DFT results

Compound & Case & Functional & Remark & NQCC C_Q for ¹⁷O [MHz] \\
\hline
amorphous InGaZnO4 (cooled at 3 K/ps) & O atom (bonded to 2 In and 2 Zn at 2.02 to 2.19 Å), defect-free, quenched sample 2 & r²SCAN with semicore states & such values missed their lab check; a learned potential made the glass & -2.90 \\